First-principles data

SrZn3Ga [I4mm] was studied in r2SCAN, where its electronic DOS in a window of about ±0.4 eV centered on the Fermi energy equals 0.413 states/eV per atom.
A 2D slab of monoclinic Hg₄TeSO₈ [P2, no. 3] (1 layer) was studied in r²SCAN+D3(BJ), where its average distance from each atom to its closest neighbor equals 1.807 Å, its separation of the outermost nuclei along the surface normal equals 2.041 Å, its cell parameter a equals 7.127 Å and its lattice parameter b equals 9.531 Å.
Within r2SCAN, a (112̄0)-oriented surface of rhombohedral Y₂NiZnO₆ [R3̄, no. 148] (5.4 Å film) is found to have an electron affinity χ of 5.71 eV.
Within PET-OMat-S (machine-learned potential), Ta3TiCo12 [Immm] is found to have a transverse elastic wave velocity in the polycrystal of 2.954 km/s and a θD^el of 427.8 K.